crystal; case; theory; remark; vacuum level of the positively polarized surface relative to the negatively polarized surface [eV]
substrate-free ZrO₂ film with a thickness of 6 cation layers, cut parallel to the (001) plane of the polar Pca21 crystal; polar axis along c, under +1.5% biaxial strain, 1 OH⁻ adsorbed on the positive surface and 1 H⁺ on the negative surface per 27 Å² cell; PBEsol on r²SCAN+rVV10 geometries; "not checked against measurements; sensitive to the arrangement of H"; 0.23